DFT results

Q: What does DFT (PBEsol) give for Pb2BiTaO6 [Amm2, orthorhombic]?
A: The mass per unit volume is 8.986 g/cc, the average nearest-neighbor distance is 2.068 Å, the a is 8.066 Å, the unit cell dimension b is 6.330 Å, the c is 6.517 Å and the ⟨d⟩ from the Bi site to its 6 NNs is 2.318 Å.

Task: estimate the DFT (PBE) result for Pb3Mg2S4Se [R3m, rhombohedral].
Answer: mass per unit volume 6.096 g/cc, average nearest-neighbor distance 2.815 Å, a 4.043 Å, c 50.66 Å and ⟨d⟩ from the Mg site to its 6 NNs 2.727 Å

Task: estimate the DFT (PBEsol) result for TaRuNiCo [Pmmm, orthorhombic].
Answer: mass per unit volume 13.13 g/cc, average nearest-neighbor distance 2.607 Å, a 3.660 Å, unit cell dimension b 3.714 Å, c 3.719 Å and ⟨d⟩ from the Ni site to its 12 NNs 2.615 Å

Q: What does r2SCAN meta-GGA give for ThFe2H2 [P6/mmm, hexagonal]?
A: The mass per unit volume is 9.434 g/cc, the average nearest-neighbor distance is 2.038 Å, the a is 4.265 Å, the c is 3.863 Å and the ⟨d⟩ from the Fe site to its 2 NNs is 1.931 Å.

Task: estimate the r2SCAN meta-GGA result for rock salt VC.
Answer: mass per unit volume 5.857 g/cc, average nearest-neighbor distance 2.074 Å, a 4.148 Å and ⟨d⟩ from the C site to its 6 NNs 2.074 Å
Measurements on it find a density of 5.71 g/cm³ (cubic) and a = 4.182 Å (NaCl type).

Q: What does DFT (PBE) give for HfZrTiSe6 [P3m1, trigonal]?
A: The mass per unit volume is 6.770 g/cc, the average nearest-neighbor distance is 2.647 Å, the a is 4.960 Å, the c is 9.111 Å and the mean radius of the first coordination shell around the selenium site is 3.030 Å.

Q: What does DFT (PBEsol) give for NbRe3 [P4/mmm]?
A: The mass per unit volume is 17.75 g/cc, the average nearest-neighbor distance is 2.705 Å, the a is 4.424 Å, the c is 3.114 Å and the ⟨d⟩ from the Re site to its 8 NNs is 2.705 Å.

Task: estimate the DFT (PBEsol) result for FeGa4 [Im-3m, cubic] (remark: doubtful).
Answer: mass per unit volume 6.697 g/cc, average nearest-neighbor distance 2.380 Å, a 5.496 Å and ⟨d⟩ from the Fe site to its 8 NNs 2.380 Å

Q: What does DFT (PBEsol) give for RuNi3GeSi3 [Pm, monoclinic]?
A: The mass per unit volume is 7.183 g/cc, the average nearest-neighbor distance is 2.320 Å, the a is 5.438 Å, the unit cell dimension b is 3.073 Å, the c is 6.004 Å and the β (conventional cell) is 90.16 deg.

Q: What does DFT (PBEsol) give for TiCo4Al8 [I4/mmm]?
A: The mass per unit volume is 4.791 g/cc, the average nearest-neighbor distance is 2.484 Å, the a is 8.307 Å, the c is 5.017 Å and the ⟨d⟩ from the Ti site to its 20 NNs is 3.064 Å.

Task: estimate the DFT (PBEsol) result for Nb2Se5 [P2/m, monoclinic].
Answer: mass per unit volume 5.019 g/cc, average nearest-neighbor distance 2.493 Å, a 5.099 Å, unit cell dimension b 4.970 Å, c 7.995 Å and β (conventional cell) 108.5 deg

Q: What does DFT (PBEsol) give for RbFeBr4 [P4/mmm]?
A: The mass per unit volume is 3.750 g/cc, the average nearest-neighbor distance is 2.717 Å, the a is 4.994 Å, the c is 8.185 Å and the mean radius of the first coordination shell around the bromine site is 2.490 Å.

Task: estimate the DFT (PBE) result for Pb3Zr2HfO9 [Amm2, orthorhombic].
Answer: mass per unit volume 8.396 g/cc, average nearest-neighbor distance 2.115 Å, a 4.159 Å, unit cell dimension b 5.907 Å, c 18.14 Å and ⟨d⟩ from the Hf site to its 6 NNs 2.104 Å

Task: estimate the PBE+D3(BJ) result for PbHgSSe [P-6m2, hexagonal].
Answer: mass per unit volume 6.787 g/cc, average nearest-neighbor distance 2.741 Å, a 4.770 Å, c 12.89 Å and ⟨d⟩ from the Hg site to its 4 NNs 2.751 Å

Task: estimate the DFT (PBE) result for Y3AlO6 [R3, rhombohedral].
Answer: mass per unit volume 5.032 g/cc, average nearest-neighbor distance 2.054 Å, a 5.560 Å, c 14.41 Å and ⟨d⟩ from the Al site to its 6 NNs 1.988 Å

Task: estimate the PBE+D3(BJ) result for Hf2SSeTe2 [P3m1] (P3m1 order with 30% unlike pairs).
Answer: mass per unit volume 7.788 g/cc, average nearest-neighbor distance 2.707 Å, a 3.754 Å and c 25.27 Å

Task: estimate the DFT (PBEsol) result for Nb3Al3C5 [P63/mmc].
Answer: mass per unit volume 5.727 g/cc, average nearest-neighbor distance 2.084 Å, a 3.246 Å, c 26.67 Å and ⟨d⟩ from the Nb site to its 6 NNs 2.287 Å

Task: estimate the DFT (PBE) result for zinc blende InN.
Answer: mass per unit volume 6.638 g/cc, average nearest-neighbor distance 2.187 Å, a 5.051 Å and ⟨d⟩ from the In site to its 4 NNs 2.187 Å
When it is measured, the density is 6.97 g/cm³ (cubic, X-ray) and a = 4.98 Å (cubic, 300 K).

Q: What does DFT (PBEsol) give for Cu4In3ScO8 [P2/m, monoclinic]?
A: The mass per unit volume is 5.959 g/cc, the average nearest-neighbor distance is 1.907 Å, the a is 5.702 Å, the unit cell dimension b is 3.283 Å, the c is 11.49 Å and the β (conventional cell) is 90.15 deg.

Q: What does DFT (PBE) give for Sc3PbC [Pm-3m] (-1.5% biaxial strain in the (001) plane)?
A: The mass per unit volume is 6.351 g/cc, the average nearest-neighbor distance is 2.442 Å, the minimum first-shell coordination distance d_min of Sc is 2.246 Å, the longest Sc–X distance (X = first-shell neighbor) is 2.294 Å and the lattice strain Δd/d0 of the (001) planes is 0.608 %.

Q: What does DFT (PBE) give for Al2BAs3 [P3m1, trigonal]?
A: The mass per unit volume is 3.929 g/cc, the average nearest-neighbor distance is 2.287 Å, the a is 3.842 Å, the c is 9.572 Å and the ⟨d⟩ from the Al site to its 4 NNs is 2.426 Å.

Q: What does DFT (PBEsol) give for Pb2GeSiO8 [Pm]?
A: The mass per unit volume is 7.905 g/cc, the average nearest-neighbor distance is 1.930 Å, the a is 4.552 Å, the unit cell dimension b is 3.084 Å, the c is 9.623 Å and the β (conventional cell) is 90.47 deg.

Task: estimate the DFT (PBE) result for La2TiScO6 [P4/mmm, tetragonal].
Answer: mass per unit volume 5.978 g/cc, average nearest-neighbor distance 2.150 Å, a 5.676 Å, c 4.023 Å and ⟨d⟩ from the Sc site to its 6 NNs 2.041 Å

Task: estimate the DFT (PBE) result for RuCuAl2 [P4mm].
Answer: mass per unit volume 6.698 g/cc, average nearest-neighbor distance 2.575 Å, a 3.057 Å, c 17.40 Å and ⟨d⟩ from the Cu site to its 14 NNs 2.786 Å